Simulation summary

PBEsol predicts that Al2PAs (Pmn21, no. 31) (-1.2% uniaxial strain along [010]) has a hole mass (harmonic mean over directions) of 0.375 m_e, an energy relative to the unstrained cell of 1.131 meV/atom and a uniaxial stress, positive in tension of -1.356 GPa.
WC gives a two-dimensional crystal of lead iodide (-1% biaxial strain in its plane) a hole mass (harmonic mean over directions) of 1.077 m_e, an energy relative to the unstrained cell of 0.723 meV/atom and a mean in-plane stress, positive in tension of -0.195 N/m.
PBEsol gives ThTlAuSe3 (Cmcm, no. 63) a hole mass (harmonic mean over directions) of 0.542 m_e and a median energy of the optical transitions of 3.768 eV.
rev-vdW-DF2 predicts that SnBr2I2 (C2/c, no. 15) (remark: doubtful) has a hole mass (harmonic mean over directions) of 2.011 m_e.